DFT results

RPBE ΔSCF on r2SCAN+rVV10 geometries predicts that a surface Ti atom (bonded to 8 Si, and to O of the adsorbate; 0.2 Å above the adsorbate-free surface's top heavy atom) beside intact adsorbed MoOCl4 on bare C54-TiSi2(001) (coverage 0.64 per nm²) (remark: its lab check passed, but had no case like this; the thin slab distorts; the surface is metastable, as it has a lower form; partly dissociated, with a bond stretched by over 18%; its calibration, in a metal, may not carry over; at best metastable, as a reacted form is lower) has a Ti 2p3/2 core-level binding energy (CLBE, Fermi-level reference, aligned to one measured peak) of 454.16 eV.
PBEsol ΔSCF on r2SCAN+rVV10 geometries gives a surface Ti atom (bonded to 5 N, and to Cl and W of the adsorbate; level with the adsorbate-free surface's top heavy atom) beside reacted WCl6 (split into Cl4W (on N and Ti) and 2 × Cl (on Ti)) on clean TiN(100) (adsorbed at a surface density of 0.86 × 10¹⁴ per cm²) (remark: its lab check passed, but had no case like this; its calibration, in a metal, may not carry over; other products may be lower) a Ti 2p3/2 core-level binding energy (CLBE, Fermi-level reference, aligned to one measured peak) of 454.81 eV.
r2SCAN ΔSCF gives a Ti atom (bonded to 3 O at 1.90 to 2.24 Å and 4 N at 2.01 to 2.64 Å; bonded to the added O; 0.5 Å outside the electrode's outer plane) at O on N's site (in the electrode's outer plane) in a stack of TiN(001)/a-ZrO2/TiN(001) MIM structure with 5.2 added oxygen atoms per nm² (remark: atoms' shifts narrowly missed their lab check; one small model of the interface) a Ti 2p3/2 XPS peak position in binding energy (E_F = 0, calibrated to one measured peak) of 456.34 eV and a Ti 2p XPS chemical shift from the mean line of the electrode interior in the defect-free stack of 1.26 eV.
HSE06 ΔSCF on r2SCAN+rVV10 geometries gives a surface Ti atom (bonded to 5 O, and to Cl of the adsorbate; 0.6 Å below the adsorbate-free surface's top heavy atom) beside reacted SiCl4 (split into Cl3Si (on O and Ti) and Cl (on Ti)) on clean anatase TiO2(101) (adsorbed at a surface density of 0.86 × 10¹⁴ per cm²) (remark: its lab check passed, but had no case like this; its calibration, in a metal, may not carry over; other products may be lower; less sure for a transition metal in a compound) a BE(Ti 2p3/2) relative to E_vac of the surface prior to adsorption (single-line experimental calibration) of 463.84 eV.